Q: What does r2SCAN give for Al replacing Zr adjacent to Hf replacing Zr (Al(Zr)–Hf(Zr)) in monoclinic ZrO2 (net charge -1 e)?
A: The Bader charge on a single O atom at 1.2 Å from the defect centre is -1.38 e, the Bader charge on a single O atom at 1.3 Å from the defect centre is -1.39 e, the Bader charge on a single O atom at 2.4 Å from the defect centre is -1.30 e, the Bader charge on a single O atom at 2.5 Å from the defect centre is -1.41 e, the Bader charge on a single O atom at 2.6 Å from the defect centre is -1.36 e and the Bader charge on a single O atom at 2.7 Å from the defect centre is -1.39 e.

Q: What does r2SCAN on r2SCAN+rVV10 geometries give for an O atom (in C3H9O4Si; bonded to H and O; donating an H bond to O) of the adsorbed product of the step O-SiHMe(OEt)* + O3 → O-SiMe(OEt)(OOOH)* (earlier: SiHMe(OEt)2 binds at O-H and loses OEt as EtOH) on α-cristobalite SiO2(101) with 4.9 single silanols per nm² (coverage 0.61 per nm²) (remark: the product may have lower forms; less sure, as electrons probably drifted into a level that the hole pulls down)?
A: The final-state partial charge on O from Bader analysis, including the charge of the core hole is -0.37 e and the ΔN_Bader of the adsorbate (core-hole state minus ground state, overestimates charge transfer) is 0.12.

Task: estimate the r2SCAN result for Sr replacing Hf adjacent to a H interstitial defect (Sr(Hf)–H(i)) in baddeleyite-type HfO2 (net charge -1 e).
Answer: Bader charge on a single O atom at 1.2 Å from the defect centre -1.34 e, Bader charge of one O atom 2.3 Å from the defect center (lower value of the 2 types at that distance) -1.35 e, q_Bader(O) for one atom 2.3 Å from the defect center (higher of 2 distinct values at this distance) -1.28 e, Bader charge on a single O atom at 2.4 Å from the defect centre -1.35 e, Bader charge on a single Hf atom at 2.8 Å from the defect centre 2.64 e and Bader charge on a single O atom at 2.8 Å from the defect centre -1.29 e

Q: What does r2SCAN on r2SCAN+rVV10 geometries give for an O atom (in C4H10AlO4; bonded to O and C) of the adsorbed product of the step O-AlMe(OiPr)* + O3 → O-AlMe(OCMe2-OOOH)* (earlier: AlMe2(OiPr) monomer binds at O-H and loses Me as CH4) on hydroxyl-covered (0001) face of alpha-Al2O3 bearing 15.3 bridged OH groups per square nanometre (0.73 nm⁻² coverage) (remark: the product may have lower forms; less sure, as electrons probably drifted into a level that the hole pulls down)?
A: The final-state partial charge on O from Bader analysis, including the charge of the core hole is -0.28 e and the ΔN_Bader of the adsorbate (core-hole state minus ground state, overestimates charge transfer) is 0.10.